Calculated properties

monoclinic Ge7 Si3 in Cm, P substituting for Ge (P_Ge) (site 1 of 7), 1 out of 21 by DFT-LDA → energy of substitution 0.49 eV
rhombohedral C1 Hf1 N1 Zr1 in R3m, Ti substituting for Zr (Ti_Zr), 1 out of 7 by GGA-PBEsol → energy of substitution 0.44 eV
Ta3CN2 in Cm, Bi substituting for Ta (6-fold site), 1 in 18 by DFT-LDA (remark: doubtful: it includes the strain energy of another functional's geometry) → energy of substitution 8.79 eV
orthorhombic C1 W2 in Pbcn, B substituting for C (B_C), 1 out of 8 by r²SCAN (remark: doubtful: it includes the strain energy of another functional's geometry) → energy of substitution -0.28 eV
stishovite (SiO2) in P42/mnm, F substituting for O, 1 in 16 by GGA-PBEsol → energy of substitution 4.55 eV
Zr2As3Se in P4mm, Cl substituting for Se, 1 in 4 by r²SCAN → energy of substitution 0.38 eV
wurtzite CdS in P63mc, Cl substituting for S, 1 in 18 by GGA-PBE (remark: doubtful) → energy of substitution 0.41 eV
SiGe in P1, Mn substituting for Si (site 5 of 5), 1 in 15 by r²SCAN (remark: doubtful: the k-mesh, or the interpolation on it, may be too coarse) → energy of substitution 1.51 eV
tetragonal Ag6 Cl8 Mg1 in I4/mmm, S substituting for Cl (S_Cl) (6-fold site), 1 out of 16 by GGA-PBEsol → energy of substitution 1.13 eV
rhombohedral C1 Si3 in R3m, P substituting for Si (P_Si) (next to 3 C), 1 out of 21 by PET-OMAD-S (machine-learned potential) → energy of substitution 1.55 eV
hexagonal Mo1 S4 W1 in P-6m2, Sb substituting for Mo (Sb_Mo), 1 out of 4 by rev-vdW-DF2 (remark: doubtful) → energy of substitution 5.55 eV
Bi1 In2 Sb1, Si substituting for Bi (Si_Bi) (site 2 of 3) in a sheet, 1 out of 6 by PET-OMat-S (machine-learned potential) → energy of substitution 1.24 eV
orthorhombic Al1 Cl1 O1 in Pmmn, N substituting for O (N_O), 1 out of 8 by SevenNet-l3i5+D3(BJ) (machine-learned potential) → energy of substitution 4.63 eV
triclinic Ga4 S1 Te3 in P1, Fe substituting for Ga (Fe_Ga) (site 4 of 4), 1 out of 16 by rVV10 → energy of substitution 1.92 eV
trigonal As1 In3 P2 in P3m1, Cd substituting for In (Cd_In) (next to 3 As and 1 P), 1 out of 12 by PBE+D3(BJ) (remark: doubtful: it includes the strain energy of another functional's geometry) → energy of substitution 0.84 eV
tetragonal Al1 As2 Ga1 in P4/mmm, Zn substituting for Al (Zn_Al), 1 out of 8 by GGA-PBE → energy of substitution 0.54 eV
Hg4Se3Te in P3m1, In substituting for Hg (site 1 of 4), 1 in 16 by PET-OMat-S (machine-learned potential) → energy of substitution -0.69 eV
rhombohedral Al2 As1 P1 in R3m, Mg substituting for Al (Mg_Al) (next to 3 As and 1 P), 1 out of 14 by GGA-PBEsol → energy of substitution 1.06 eV
tetragonal Nb1 P1 in I41md, Zr substituting for Nb (Zr_Nb), 1 out of 18 by GGA-PBE → energy of substitution -0.25 eV
trigonal Hf1 N3 Ti1 Zr1 in P3m1, Bi substituting for Hf (Bi_Hf), 1 out of 4 by PET-MAD-S 1.6 (machine-learned potential) → energy of substitution 7.36 eV
tetragonal As2 Li2 Mg3 S1 in P4/mmm, Sb substituting for As (Sb_As), 1 out of 8 by GGA-PBE → energy of substitution 0.55 eV
L11 PtCu in R-3m, Zn substituting for Pt (Zn_Pt), 1 out of 16 by PET-OMat-S (machine-learned potential) → energy of substitution -0.23 eV
triclinic Bi2 Sb4 Se2 Te7 in P1, Ge substituting for Bi (Ge_Bi) (next to 2 Se and 4 Te), 1 out of 4 by GGA-PBEsol (remark: doubtful) → energy of substitution 0.52 eV
trigonal Hf1 S1 Se1 in P3m1, P substituting for Se (P_Se), 1 out of 9 by PBE+D3(BJ) → energy of substitution 2.11 eV
cubic C3 N6 Na5 in Im-3m, O substituting for C (O_C), 1 out of 6 by GGA-PBE → energy of substitution 3.35 eV
rhombohedral B2 Ge1 O6 Pb1 in R-3, Si substituting for B (Si_B), 1 out of 8 by AM05 (remark: doubtful: it includes the strain energy of another functional's geometry) → energy of substitution 1.28 eV
hexagonal S1 Se1 Zr1 in P-6m2, Cl substituting for Se (Cl_Se), 1 out of 8 by DFT-LDA (remark: doubtful: it includes the strain energy of another functional's geometry) → energy of substitution -1.47 eV
MgHfSi2O7 in C2, Ga substituting for Si, 1 in 6 by MACE-MPA-0 (machine-learned potential) → energy of substitution 3.89 eV
andalusite (Al2SiO5), Zn substituting for Al (Zn_Al) (6-fold site), 1 out of 8 by GGA-PBEsol → energy of substitution 5.99 eV
orthorhombic Ge1 Si3 Ti4 in Fmmm, Sb substituting for Ge (Sb_Ge), 1 out of 4 by r²SCAN → energy of substitution 0.88 eV
cubic Hg3 Te4 Zn1 in P-43m, Sb substituting for Te (Sb_Te), 1 out of 16 by PET-MAD-S 1.6 (machine-learned potential) → energy of substitution 0.99 eV
rhombohedral Al1 Cd1 In1 O4 in R3m, Pb substituting for Al (Pb_Al), 1 out of 4 by r²SCAN (remark: doubtful: it includes the strain energy of another functional's geometry) → energy of substitution 6.22 eV